GaAl3As4 in I-42m, tetragonal was studied in r2SCAN, where its ΔHf equals -0.58 eV atom⁻¹.